{"formula": "NASICON Ti2(PO4)3", "xc": "DFT (r2SCAN)", "V/N [A^3/atom]": 13.7}
{"formula": "barium palladium arsenide (Ba3Pd2As2)", "sg": "No. 71", "xc": "r2SCAN+rVV10", "bare intraband plasma frequency ħω_p [eV]": 1.87, "smallest principal Drude plasma energy ħω_p [eV]": 0.71, "energy of the lowest plasmon mode [eV]": 9.55, "solar absorptance at zero transmittance [%]": 62, "visible light transmittance of a 10 nm film [%]": 36, "bandwidth of hyperbolic dispersion [eV]": 0.27}